Computed values

WC (P-6m2) (WC prototype, fully relaxed shear in the (0001)[2-1-10] slip system) was studied in r2SCAN (remark: past the first instability in r2SCAN), where its volume change (at 17.5% shear strain) equals 2.1 %, its volume change (at 21% shear strain) equals 3.0 %, its volume change (at 24.5% shear strain) equals 3.8 %, its volume change (at 26.2% shear strain) equals 4.3 % and its volume change (at 28% shear strain) equals 4.8 %.

Within r2SCAN, PtAl2 (Fm-3m) (C1 (fluorite) structure, fully relaxed tensile deformation in the [221] direction) (remark: past the first instability in r2SCAN) is found to have a volume change (at 12.5% tensile strain) of 3.2 %, a volume change (at 15% tensile strain) of 3.7 %, a volume change (at 17.5% tensile strain) of 4.0 %, a volume change (at 18.8% tensile strain) of 4.1 %, a volume change (at 20% tensile strain) of 4.1 % and a volume change (at 22.5% tensile strain) of 4.8 %.

Within r2SCAN, an ordered alloy with Si on 1 of 16 W sites in W (Im-3m) (neutral W15Si cell of symmetry Pm-3m, in tension along [100], other stresses relaxed) is found to have a volume change (at 14% tensile strain) of 4.2 %, a volume change (at 15% tensile strain) of 4.3 %, a volume change (at 16.2% tensile strain) of 4.3 % and a volume change (at 17.5% tensile strain) of 4.3 %.

Within r2SCAN, Pt (Fm-3m) (stretched along [100], otherwise unconstrained) (remark: a lower, probably false magnetic state was set aside; past the first instability in r2SCAN) is found to have a volume change (at 37.5% tensile strain) of 18.0 % and a volume change (at 40% tensile strain) of 19.7 %.

Within r2SCAN, PtCoO2 (R-3m) (delafossite-type structure, tensile loading along [10-10], lateral and shear stresses relaxed to zero) is found to have a volume change (at 1% tensile strain) of 0.5 %, a volume change (at 2.5% tensile strain) of 1.3 %, a volume change (at 5% tensile strain) of 2.6 %, a volume change (at 7.5% tensile strain) of 4.1 %, a volume change (at 10% tensile strain) of 5.8 % and a volume change (at 12.5% tensile strain) of 7.4 %.

CdTe (F-43m) (uniaxial deformation normal to the (111) planes, Poisson effect suppressed) was studied in r2SCAN, where its volume change (at 15% tensile strain) equals 15.0 % and its volume change (at 18% tensile strain) equals 18.0 %.

Within r2SCAN, GaSb (F-43m) (uniaxial tension along [100] superimposed on a constant hydrostatic pressure of 4 GPa, other stress components relaxed, stress and strain relative to the hydrostatic state) is found to have a volume change (at 27.5% tensile strain) of 10.3 %, a volume change (at 28.7% tensile strain) of 10.1 % and a volume change (at 30% tensile strain) of 9.2 %.

Within r2SCAN, CoAl (Pm-3m) (in tension along [221], other stresses relaxed) (remark: run without spin, though a magnetic state lies lower at the highest stress) is found to have a volume change (at 15% tensile strain) of 9.4 %.